Within r²SCAN, rhombohedral ordered PbS₀.₂₅Te₀.₇₅ (space group R3̄m, rhombohedral) ((0001) biaxial strain, ε = -3%) is found to have a strain energy per atom of 12.99 meV per atom and a mean in-plane stress σ_∥ (positive = tensile) of -2.163 GPa.
Within EAM (force field), Pd5Cu4 (space group I4/mmm) (+1% biaxial strain in the (100) plane) is found to have a strain energy per atom of 1.898 meV per atom and a mean in-plane stress σ_∥ (positive = tensile) of 2.232 GPa.
tetragonal PdMn₂Hf₃ (space group P4/mmm, tetragonal) ((110) biaxial strain, ε = -1%) was studied in SevenNet-0 (machine-learned potential), where its strain energy per atom equals 1.780 meV per atom and its mean in-plane stress σ_∥ (positive = tensile) equals -1.736 GPa.
tetragonal Ga₅FeTa (space group P4/mmm, tetragonal) ((001) biaxial strain, ε = -2.25%) was studied in GGA-PBEsol, where its strain energy per atom equals 9.527 meV per atom and its mean in-plane stress σ_∥ (positive = tensile) equals -4.663 GPa.
Within GGA-PBEsol, InBi (space group P-6m2) (-1% uniaxial strain along [0001]) (remark: doubtful) is found to have a strain energy per atom of 0.485 meV per atom.
Within PET-OMAD-S (machine-learned potential), orthorhombic PbHf₃O (space group Cmcm, orthorhombic) ((010) biaxial strain, ε = -3%) is found to have a strain energy per atom of 21.45 meV per atom and a mean in-plane stress σ_∥ (positive = tensile) of -5.697 GPa.
orthorhombic PdTiGe (space group Pnma, orthorhombic) (+1% strain along [001], no Poisson relaxation) was studied in GGA-PBEsol, where its strain energy per atom equals 1.343 meV per atom and its axial stress under uniaxial loading (tensile positive) equals 2.955 GPa.
monoclinic ScYO₄ (space group Cm, monoclinic) ((001) biaxial strain, ε = +0.5%) was studied in r²SCAN, where its strain energy per atom equals 0.389 meV per atom and its mean in-plane stress σ_∥ (positive = tensile) equals 1.328 GPa.
Co4Al3Si (space group R3) (+1.8% shear strain between [1-100] and [0001]) was studied in PET-OMat-S (machine-learned potential), where its strain energy per atom equals 0.991 meV per atom and its shear stress σ_s equals 1.507 GPa.
orthorhombic GeSe₂ (space group Fdd2, orthorhombic) ((100) biaxial strain, ε = +1.2%) was studied in GGA-PBEsol, where its strain energy per atom equals 0.475 meV per atom and its mean in-plane stress σ_∥ (positive = tensile) equals 0.368 GPa.
Within PET-OMat-S (machine-learned potential), rhombohedral IrLa₂Ba (space group R3̄m, rhombohedral) ((0001) biaxial strain, ε = +0.5%) is found to have a strain energy per atom of 0.351 meV per atom and a mean in-plane stress σ_∥ (positive = tensile) of 0.274 GPa.
Within rMS-RPBEl, In5GaSb6 (space group C222) (+1% biaxial strain in the (010) plane) is found to have a strain energy per atom of 1.125 meV per atom and a mean in-plane stress σ_∥ (positive = tensile) of 0.590 GPa.
tetragonal CuHfSiAs (space group P4/nmm, tetragonal) (+2.25% shear deformation between [001] and [100]) was studied in PET-OMAD-S (machine-learned potential), where its strain energy per atom equals 1.612 meV per atom and its shear stress σ_s equals 1.514 GPa.
Within r²SCAN, TaNbAs2 (space group Imm2) (+2.4% biaxial strain in the (001) plane, other dimensions held) is found to have a strain energy per atom of 26.07 meV per atom and a mean in-plane stress σ_∥ (positive = tensile) of 9.613 GPa.
monoclinic Mo₂Ta₄ZrHfC₆ (space group Pm, monoclinic) ((010) biaxial strain, ε = -1.5%) was studied in HSE, where its strain energy per atom equals 10.82 meV per atom and its mean in-plane stress σ_∥ (positive = tensile) equals -9.405 GPa.
Within SevenNet-l3i5 (machine-learned potential), rhombohedral Al₄Pt₂Ti (space group R3̄m, rhombohedral) ((112̄0) biaxial strain, ε = -1.5%) is found to have a strain energy per atom of 4.452 meV per atom and a mean in-plane stress σ_∥ (positive = tensile) of -3.077 GPa.
orthorhombic GaAlHf₆N₂ (space group Amm2, orthorhombic) (uniaxially strained by -0.8% along [001]) was studied in PET-OMat-S (machine-learned potential), where its strain energy per atom equals 0.518 meV per atom and its axial stress under uniaxial loading (tensile positive) equals -1.301 GPa.
Within r²SCAN, rhombohedral ZrNa₂SeO₆ (space group R3̄, rhombohedral) ((0001) biaxial strain, ε = -2%) is found to have a strain energy per atom of 9.089 meV per atom and a mean in-plane stress σ_∥ (positive = tensile) of -6.507 GPa.
Ta2PdS6 (space group C2/m) (+3% biaxial strain in the (100) plane, other dimensions held) was studied in rVV10, where its strain energy per atom equals 17.40 meV per atom and its mean in-plane stress σ_∥ (positive = tensile) equals 4.491 GPa.
Within PET-OMat-S (machine-learned potential), tetragonal GaPt₂Fe (space group I4/mmm, tetragonal) (uniaxially strained by -2% along [001]) is found to have a strain energy per atom of 2.918 meV per atom and an axial stress under uniaxial loading (tensile positive) of -2.675 GPa.
monoclinic Al₅Cu₂AgNi₂ (space group C2/m, monoclinic) ((010) biaxial strain, ε = -2.4%) was studied in SevenNet-0 (machine-learned potential), where its strain energy per atom equals 8.150 meV per atom and its mean in-plane stress σ_∥ (positive = tensile) equals -3.989 GPa.
Within PET-OMat-S (machine-learned potential), Fe3B (space group I-42m) (-3% biaxial strain in the (001) plane) is found to have a strain energy per atom of 18.59 meV per atom and a mean in-plane stress σ_∥ (positive = tensile) of -10.76 GPa.
Mg2CdZnO4 (space group Pm) (+0.8% uniaxial strain along [100]) was studied in PBEsol+D3, where its strain energy per atom equals 0.206 meV per atom and its axial stress under uniaxial loading (tensile positive) equals 0.645 GPa.
monoclinic SrGe₂I₆ (space group C2/m, monoclinic) ((001) biaxial strain, ε = +1%) was studied in LDA, where its strain energy per atom equals 0.670 meV per atom and its mean in-plane stress σ_∥ (positive = tensile) equals 0.297 GPa.
monoclinic Al₂In₃PSb₄ (space group Cm, monoclinic) (+4.5% shear deformation between [010] and [001]) was studied in GGA-PBEsol, where its strain energy per atom equals 4.340 meV per atom and its shear stress σ_s equals 1.027 GPa.
Within rVV10, graphite (C) (space group P63/mmc) (+1.5% uniaxial strain along [1-100], other dimensions held) is found to have a strain energy per atom of 6.230 meV per atom and an axial stress under uniaxial loading (tensile positive) of 15.08 GPa.
Within rigid-ion Morse (force field), tetragonal ordered Zr₀.₅Ti₀.₅O₂ (space group P4̄2₁m, tetragonal) (uniaxially strained by -1% along [001]) is found to have a strain energy per atom of 1.483 meV per atom and an axial stress under uniaxial loading (tensile positive) of -4.174 GPa.
orthorhombic GaInMo₂O₈ (space group Imm2, orthorhombic) (+3% shear deformation between [001] and [010]) was studied in MACE-MPA-0 (machine-learned potential), where its strain energy per atom equals 2.777 meV per atom and its shear stress σ_s equals 2.494 GPa.
Within LDA+U, monoclinic UCs₂O₂Cl₄ (space group C2/m, monoclinic) ((001) biaxial strain, ε = +0.75%) is found to have a strain energy per atom of 0.261 meV per atom and a mean in-plane stress σ_∥ (positive = tensile) of 0.211 GPa.
Within PET-OMat-S (machine-learned potential), rhombohedral ordered ScTe₀.₅S₀.₅ (space group R3m, rhombohedral) ((101̄0) biaxial strain, ε = +2%) is found to have a strain energy per atom of 8.476 meV per atom and a mean in-plane stress σ_∥ (positive = tensile) of 3.032 GPa.
trigonal Be₄Cd₂Se₃Te₃ (space group P3m1, trigonal) ((0001) biaxial strain, ε = +1.6%) was studied in r²SCAN, where its strain energy per atom equals 3.785 meV per atom and its mean in-plane stress σ_∥ (positive = tensile) equals 1.649 GPa.
Within GGA-PBEsol, monoclinic SnZrS₂Se₂ (space group Cm, monoclinic) ((010) biaxial strain, ε = +3%) is found to have a strain energy per atom of 8.894 meV per atom and a mean in-plane stress σ_∥ (positive = tensile) of 1.978 GPa.